DFT results

When lone Mg atom on a substrate-free pristine GaS single layer is calculated with rev-vdW-DF2 on r2SCAN+rVV10 geometries (remark: not checked against measurements), the barrier to pass through the sheet from where it lands is 2.08 eV.
When one Mn atom on free-standing monolayer 1H-NbS2 with one S vacancy in the upper face is calculated with RPBE on rev-vdW-DF2 geometries (remark: not checked against measurements; assumes that the spin changes freely), the barrier to pass through the sheet from where it lands (from above) is 1.72 eV and the barrier to pass through the sheet from where it lands (from below) is 2.02 eV.